AsGa in No. 216, substitutional S on the As site at the As-core 90° Shockley partial, Burgers vector 1/6⟨112⟩, line along ⟨110⟩, glide plane (111), core structure: glide set, with the double-period reconstruction, one defect per 16.0 Å of line by HSE06 on r2SCAN geometries (remark: not checked against measurements) -> most stable charge state (at the core, Fermi level at mid-gap) -1 e, most stable charge state (in the bulk, Fermi level at mid-gap) 1 e
Rh2Si in No. 62, Si self-interstitial (Si_i) by RPBE (remark: the same calculation in r2SCAN missed its lab check on diffusion in compounds) -> activation energy of diffusion, formation plus migration (along c, stoichiometric crystal at 300 °C) 4.61 eV
CH2C* → CHC* + H* on Rh(111) precovered with 6.0 CO/nm², 1.01 nm² cell by harmonic transition-state theory on rev-vdW-DF2 (remark: this method missed its lab check on clean surfaces' barriers) -> log10 of the forward rate constant in s⁻¹ (200 °C) 0.2, log10 of the forward rate constant in s⁻¹ (300 °C) 2.5, log10 of the forward rate constant in s⁻¹ (400 °C) 4.1, log10 of the backward rate constant in s⁻¹ (300 °C, per site at unit coverages) 6.0
methylated a-SiO2 slab modeling SiOCH, bearing 2.8 Si-CH3 groups and 1.4 OH groups per nm², reaction hexyne → C6H10(CH3)* (in which the surface's Si-C bond parts, with what it took from the surface in brackets; hexyne = 3-hexyne), 1.45 nm² cell by optB88-vdW//r2SCAN+rVV10 (remark: r2SCAN+rVV10 missed its lab check on barriers; one patch of a glass that a learned potential made; the slab may have a lower form) -> activation barrier (from the adsorbed state) 3.70 eV, transition-state energy (relative to the separated reactants) 2.75 eV